According to BLYP, W$_{2}$Ti (#63) has a density of states within about 0.2 eV of the Fermi energy of 0.853 states/eV per atom. According to r²SCAN, Nb4ReMo (Cmmm) (at 4.5 GPa) has a density of states within about 0.2 eV of the Fermi energy of 0.550 states/eV per atom.